First-principles data

intermetallic LaRhPdGa2 [I-4m2, no. 119], Au_Pd center, 1 of 5 replaced by r2SCAN+SOC -> density of states within about 0.4 eV of the Fermi level 0.605 states/eV per atom
intermetallic Sr9LaPd4In2 [P1, no. 1], middle pair by PBEsol -> density of states within about 0.4 eV of the Fermi level 0.653 states/eV per atom, interaction energy of the pair (negative for attraction) 0.035 eV